Computed values

Q: What does r2SCAN-D4//ωB97X-D3(BJ) give for gaseous W(NO) (name: nitrosyltungsten) (remark: not checked against measurements; a ground state's spin is unsure)?
A: The vertical IP is 8.22 eV, the adiabatic ionisation potential (AIP) is 8.16 eV, the electron affinity (vertical) is 1.43 eV, the adiabatic electron affinity E_ea is 1.49 eV and the vertical detachment energy (VDE) of the anion is 1.50 eV.

Q: What does ωB97M-V//ωB97X-D3(BJ) give for the gas-phase ion-pair formation e⁻ + SeMeBr → SeBr⁻ + CH3⁺ + e⁻ (remark: not checked against measurements)?
A: The 0 K thermochemical limit for the reaction is 9.86 eV.

Q: What does ωB97X-D3(BJ) give for gaseous BCl2CH2CHCH2?
A: The net dipole moment is 1.27 D.

Task: estimate the LDA on r2SCAN geometries result for the extrinsic stacking fault on (111) in SiC [F-43m].
Answer: potential energy offset for electrons across the fault, cation-face side minus anion-face side 0.244 eV

Task: estimate the r2SCAN+rVV10 on rescaled rev-vdW-DF2 geometries result for the F_Mo defect 3.1 Å beneath the Si-terminated surface of tetragonal MoSi2(112) (F moves off-site on relaxation) (remark: the same calculation in rev-vdW-DF2 missed its lab check on pure metals).
Answer: F-for-Mo substitutional energy with μ(F) = E(HF, gas) − ½E(H2, gas) and μ(Mo) = E(solid Mo) per atom 3.71 eV and segregation energy E_seg with respect to the same type of site at a depth of 5.0 Å (negative if this site is favoured) -0.80 eV

Task: estimate the harmonic transition-state theory on rev-vdW-DF2 result for the reaction Ru(C2H5)Cp(CO)2* → RuCp(CO)2* + C2H5* on Ru(0001) precovered with 5.0 O per nm² (simulation cell of 1.59 nm² in the surface plane) (remark: this method missed its lab check on clean surfaces' barriers; may be too fast, as any rise to the separated fragments isn't counted).
Answer: log₁₀ of the forward rate constant k_f (s⁻¹) at 200 °C 6.4, log₁₀ of the forward rate constant k_f (s⁻¹) at 300 °C 7.5, log₁₀ of the forward rate constant k_f (s⁻¹) at 400 °C 8.3 and log10 γ (reaction probability per gas-phase collision with the surface, no blocking by the layer, 300 °C) 0.0

Task: estimate the LAK result for CaAuCd [Pnma] (after r2SCAN structural relaxation, unit cell with b < a < c).
Answer: ⟨v_F⟩ 7.01 ×10⁵ m/s

Q: What does PBEsol+SOC + Landauer transport give for C at the Σ7 (321)[-111] symmetric tilt grain boundary in bcc W (interstitial, 2.66 solute atoms per nm²) (remark: the same calculation in r2SCAN missed its lab check on pure metals' clean boundaries; may not be converged)?
A: The solute-induced increase in specific grain boundary resistance is 0.25 fΩ m², the resistance–area product (RA) is 1.53 fΩ m², the mean probability of electron backscattering at the interface is 54.3 % and the G/A (Landauer) is 0.3546 ×10¹⁵ S/m².

Task: estimate the transition-state theory on optB88-vdW//r2SCAN+rVV10 result for Ge2H6 adsorbed on amorphous SiO2 with 4.1 OH per nm² (1.45 nm² cell) (remark: not checked against measurements; one patch of a glass that a learned potential made; the slab has a lower form).
Answer: Arrhenius activation energy of molecular desorption at 250 °C 0.62 eV, log10[k_des,mol (s⁻¹)] at 150 °C 8.3, log10[k_des,mol (s⁻¹)] at 250 °C 9.8, log10[k_des,mol (s⁻¹)] at 350 °C 10.7 and log10[k_des,mol (s⁻¹)] at 450 °C 11.4

Q: What does HISS + transition-state theory with r2SCAN prefactors give for oxygen vacancy in amorphous In–Ga–Zn–O (In:Ga:Zn = 3:1:2) (per-site values, averaged) (remark: a learned potential made the glass; not checked against measurements)?
A: The log10 k_hop(100 °C) in s⁻¹, minimum-E_m vacancy jump, vacancy charge +2 is 3.2, the log10 k_hop(250 °C) in s⁻¹, minimum-E_m vacancy jump, vacancy charge +2 is 6.0 and the log10 k_hop(400 °C) in s⁻¹, minimum-E_m vacancy jump, vacancy charge +2 is 7.5.

Q: What does HSE06 on r2SCAN+rVV10 geometries give for a T-phase (P42/nmc) HfO2 (001) film with 2 layers of metal ions and vacuum on both sides (indexing cell: 3.6 × 3.6 × 5.2 Å, adsorbates: none, symmetry: constrained) (remark: not checked against measurements)?
A: The E(parent bulk) − E(monoclinic P21/c bulk) is 154.7 meV per cation.

Task: estimate the PBEsol ΔSCF on r2SCAN+rVV10 geometries result for a Cl atom (bonded to Zr; one of 4 alike) of gaseous zirconium tetrachloride (ZrCl4) (isolated molecule) (remark: its lab check passed, but lacked some of these elements).
Answer: Cl 2p3/2 CEBE (vs. vacuum, calibrated to one measured line) 206.01 eV and Cl 2p3/2 binding energy minus that of Cl bonded to H in gaseous HCl -1.38 eV